rhombohedral Ag3Li3Sb2O8 (R3); MACE-MPA-0 (machine-learned potential) (remark: doubtful: the cell and its end members may not have kept one structure); energy of mixing from Ag3SbO4 and Li3SbO4 in the P-43n structure 25.55 meV/atom